First-principles data

monoclinic SnTeS4 (space group P2/m) by r2SCAN+rVV10 shifted to the HSE06 gap => computed onset above band gap 0.39 eV, onset of direct absorption at 10 per μm 1.97 eV, direct absorption at 589 nm 20 per μm, efficiency of an ideal solar cell 0.5 μm thick by direct absorption 20.8 %
monoclinic PbEuI4 (lead europium iodide) (space group P2/m) by r2SCAN+rVV10 shifted to the HSE06 gap => computed onset above band gap 0.23 eV, onset of direct absorption at 10 per μm 5.38 eV, direct absorption at 589 nm 0.00 per μm, efficiency of an ideal solar cell 0.5 μm thick by direct absorption 5.0 %
monoclinic NaTl3In2Cl6 (sodium thallium indium chloride) (space group C2/m) by r2SCAN+rVV10 shifted to the HSE06 gap => computed onset above band gap 0.04 eV, onset of direct absorption at 10 per μm 2.89 eV, direct absorption at 589 nm 0.00 per μm, efficiency of an ideal solar cell 0.5 μm thick by direct absorption 14.6 %
orthorhombic SrPdO3 (strontium palladium oxide) (space group C2221) by r2SCAN shifted to the HSE06 gap => computed onset above band gap 0.18 eV, onset of direct absorption at 10 per μm 2.87 eV, direct absorption at 589 nm 0.00 per μm, efficiency of an ideal solar cell 0.5 μm thick by direct absorption 8.9 %
monoclinic YBiO2Se (space group P21/m) by r2SCAN shifted to the HSE06 gap + spin-orbit coupling => computed onset above band gap 0.31 eV, onset of direct absorption at 10 per μm 2.96 eV, direct absorption at 589 nm 0.00 per μm, efficiency of an ideal solar cell 0.5 μm thick by direct absorption 6.3 %
rhombohedral Na4BaBi2 intermetallic (space group R-3m) by r2SCAN+rVV10 shifted to the HSE06 gap => computed onset above band gap 0.11 eV, onset of direct absorption at 10 per μm 1.79 eV, direct absorption at 589 nm 43 per μm, efficiency of an ideal solar cell 0.5 μm thick by direct absorption 18.9 %
monoclinic LiAg5F6 (lithium silver fluoride) (space group C2/m) by r2SCAN shifted to the HSE06 gap => computed onset above band gap 1.16 eV, onset of direct absorption at 10 per μm 3.55 eV, direct absorption at 589 nm 0.34 per μm, efficiency of an ideal solar cell 0.5 μm thick by direct absorption 9.5 %
monoclinic AgPH2Se2 (space group C2/m) by r2SCAN+rVV10 shifted to the HSE06 gap => computed onset above band gap 0.56 eV, onset of direct absorption at 10 per μm 3.24 eV, direct absorption at 589 nm 0.00 per μm, efficiency of an ideal solar cell 0.5 μm thick by direct absorption 10.1 %
monoclinic Rb3La2PuTe6 (rubidium lanthanum plutonium telluride) (space group C2/m) by r2SCAN+rVV10 shifted to the HSE06 gap => computed onset above band gap 0.47 eV, onset of direct absorption at 10 per μm 3.48 eV, direct absorption at 589 nm 0.00 per μm, efficiency of an ideal solar cell 0.5 μm thick by direct absorption 9.3 %
LiDyZrS4 (space group Imma) by r2SCAN shifted to the HSE06 gap (remark: 4f levels left out) => computed onset above band gap 0.24 eV, onset of direct absorption at 10 per μm 2.98 eV, direct absorption at 589 nm 0.38 per μm, efficiency of an ideal solar cell 0.5 μm thick by direct absorption 16.5 %
Li3Cr2O5 (space group P-1) by r2SCAN+U shifted to the HSE06 gap => computed onset above band gap 0.02 eV, onset of direct absorption at 10 per μm 2.01 eV, efficiency of an ideal solar cell 0.5 μm thick by direct absorption 21.5 %
orthorhombic K4SnTe2Se2 (space group Pnma) by r2SCAN+rVV10 shifted to the HSE06 gap => computed onset above band gap 0.06 eV, onset of direct absorption at 10 per μm 2.81 eV, direct absorption at 589 nm 0.00 per μm, efficiency of an ideal solar cell 0.5 μm thick by direct absorption 12.5 %